amorphous SiO2 with 4.1 Si-CH3 per nm², Si atom (in a molecule with no bond to the surface; bonded to 3 O and C) of intact adsorbed SiPh(OMe)3, coverage 0.69 per nm²
functional: HSE06 ΔSCF on r2SCAN+rVV10 geometries
remark: not checked against measurements; one small patch, and a learned potential made the glass
core-level Si 2p3/2 binding-energy shift (relative to Si bonded to 3 O and C in gaseous SiPh(OMe)3): -0.69 eV

near-interface oxygen vacancy in a-SiO₂/a-InGaZnO₄, 4.1 Å from interface 1 in a-SiO₂, coordinated by 2 Si
functional: HSE06
remark: one site in one model; one charge is only metastable; not converged with the cell's size; this method missed its lab check; includes rebonding
mass-weighted structural difference between the equilibrium geometries in charge states +1 and 0: 13.4 amu^½ Å

reaction Hf(N(CH3)2)2(NH2)* + H* → Hf(N(CH3)2)(NH2)* + HN(CH3)2* on Hf/N-terminated HfN(100)
functional: RPBE//rev-vdW-DF2
remark: this method puts whole depositions too far uphill; the program warned about an electronic state
energy change of the surface reaction, each species adsorbed on its own: 0.48 eV

adsorbate-free Co(0001), Cl atom (in Cl2Si; bonded to Si, and to Co of the surface) of reacted SiHCl3 (split into Cl2Si (on Co), H (on Co) and Cl (on Co)), adsorbate coverage of 1.19 per nm²
functional: PBEsol ΔSCF on r2SCAN+rVV10 geometries
remark: its lab check passed, but had no case like this; other products may be lower
Cl 2p3/2 binding energy (referenced to the Fermi level, calibrated to one measured line): 198.80 eV

amorphous InGaZnO₄ with a low mass density of 5.53 g cm⁻³, O atom (bonded to 2 In and 1 Ga; 2.38 Å from the defect) at an O vacancy (charge 0; the missing O was bonded to 1 In, 2 Ga and 1 Zn; nearest metals Zn at 1.5 Å, Ga at 1.7 Å, Ga at 2.3 Å, In at 2.4 Å and Ga at 3.7 Å)
functional: r²SCAN
remark: not checked against measurements; a learned potential made the glass; with the core hole its sign may differ
O 1s binding energy shift without final-state effects, relative to the O average in the defect-free film: 0.15 eV
O 1s BE shift (initial state only, same atom, defective minus pristine): 0.45 eV

amorphous In-Ga-Zn oxide (In:Ga:Zn = 2:2:1), In atom (bonded to 5 O; 2.74 Å from the defect) at interstitial H (charge +1; as a hydroxyl; nearest metals Ga at 2.5 Å, In at 2.7 Å, Ga at 2.8 Å, Zn at 2.8 Å and In at 2.9 Å)
functional: r²SCAN
remark: such values missed their lab check, which had only other elements; a learned potential made the glass; the sign means little, as η is near 1
¹¹⁵In quadrupolar coupling constant C_Q: 264 MHz
ηQ: 0.92

dissociative electron ionisation of an isolated Ru(OH)₂ molecule into Ru(OH)⁺, neutral OH and 2 outgoing electrons
functional: r2SCAN-D4//ωB97X-D3(BJ)
remark: not checked against measurements
Eth (thermochemical, 0 K): 11.71 eV

gaseous CoCp(CO)(thf), thf: tetrahydrofuran
functional: ωB97M(2)//PBE0-D3(BJ)
remark: a ground state's spin is unsure
EBS(MS = 0) − E(S = 1): -60.5 kJ/mol

the aqueous cleavage of the Si-Cl bond of SiH(SiH3)2-Cl (a cluster model of silicon after a halogen's etch) by water, 3 further explicit waters, in pure water, an alternative to the lowest path found, direct path with no adduct
functional: r2SCAN-D4/SMD//B3LYP-D4
remark: this method missed its lab check
Gibbs free energy barrier at 25 °C (largest rise from the reactants or any preceding minimum): 32.7 kJ/mol

Pd5B2 [C2/c]
functional: RPBE//rev-vdW-DF2
remark: not checked against measurements; counts from a falsely ferromagnetic state of an element
E_f: -0.26 eV atom⁻¹
experimental value: formation enthalpy -179.3 kJ/mol (Mn5C2 type)

6-atom copper cluster on the (111) surface of iridium, lowest-energy isomer identified, without surface reaction
functional: RPBE
remark: the same calculation in r2SCAN+rVV10 missed its lab check
energy per atom to break the cluster up completely into isolated adatoms on the surface: 0.21 eV
energy to remove one atom from the cluster as an isolated adatom: 0.31 eV
formation energy per metal atom (reference: bulk metal): 0.08 eV
Eb = (E_slab + n E_atom − E_cluster/slab)/n: 2.96 eV
binding energy relative to separate adsorbed clusters of 4 and 2 atoms (positive if bound): 0.52 eV
binding energy relative to separate adsorbed clusters of 3 and 3 atoms (positive if bound): 0.43 eV

bixbyite In₂O₃, Zn at the In position, charge +1, spin 1, on the In site with 6 O at a mean 2.19 Å, about C2 symmetry, nucleus: In with 6 O at 2.13 to 2.29 Å, 4.79 Å from the atom with the most spin, mean of 2 alike
functional: r2SCAN on HSE06 geometries
remark: a lower, rearranged state exists; the sign means little, as η is near 1
e²Qq/h of ¹¹⁵In: -92.6 MHz